First-principles data

DFT (PBEsol) gives B3 AlAs (-0.5% [111] uniaxial strain) a longitudinal speed of sound in a polycrystal of 5.824 km/s, a transverse speed of sound in a polycrystal of 3.272 km/s and an elastic Debye temperature of 382.5 K. In the lab, unstrained AlAs (F-43m) shows a longitudinal speed of sound of 5.7 km/s (approximate, derived from GaAs/AlAs superlattice line frequencies with elastic model, along growth axis, Raman folded acoustic phonons). In the lab, unstrained AlAs (cubic, F-43m) shows a Debye temperature of 417 K (300 K).
PET-OMAD-S (machine-learned potential) predicts that Cd3HgS4 (P-43m) has a shear modulus (Hill average) of 16.47 GPa, a Young's modulus (Hill average) of 45.26 GPa, a highest zone-centre vibration of the computed cell of 278.0 cm⁻¹, an energy of mixing from HgS and CdS in the F-43m structure of 2.110 meV/atom, a Poisson's ratio (Hill average) of 0.374 and a longitudinal speed of sound in a polycrystal of 3.833 km/s.
DFT (PBEsol) gives NaCl-type SrSe ((001)-plane biaxial strain: -1.2%) a calculated smallest direct gap of 2.589 eV. As measured, unstrained SrSe (NaCl type, Fm-3m) has a smallest direct gap of 4.47 eV (single crystal, 2 K, direct gap at X point).
revPBE+D3 gives cubic BaCl2 a shear modulus (Hill average) of 10.78 GPa, a Young's modulus (Hill average) of 28.62 GPa, an elastic constant C11 of 48.89 GPa, an elastic constant C12 of 16.98 GPa and an elastic constant C44 of 8.25 GPa.
DFT (PBEsol) gives tetragonal In2NP (#115) a shear modulus (Hill average) of 35.39 GPa, a Young's modulus (Hill average) of 94.01 GPa, an elastic constant C11 of 151.9 GPa, an elastic constant C12 of 49.61 GPa, an elastic constant C13 of 75.43 GPa and an elastic constant C33 of 116.9 GPa.
DFT (PBEsol) predicts that stishovite (SiO2) has a mean electron mass of 0.44 m_e. In experiments on SiO2 (amorphous), the electron mass is 0.5 m_e (film, tunnelling effective mass, thermally grown thin oxide, Fowler-Nordheim tunnelling).
DFT (PBEsol) gives Al2PSb (P-4m2) (at 1 GPa) a calculated smallest direct gap of 0.508 eV.
DFT (PBEsol) predicts that tetragonal Ta2NbC3 (#139) has a lowest optical phonon at the zone centre (negative if imaginary) of 137.0 cm⁻¹, a resistivity from phonons at 300 K (in the basal plane) of 14.11 μΩ cm, a resistivity from phonons at 300 K (along c) of 29.93 μΩ cm, an electron-phonon coupling constant λ of 0.630 and an electrons' mean free path at 300 K of 5.703 nm.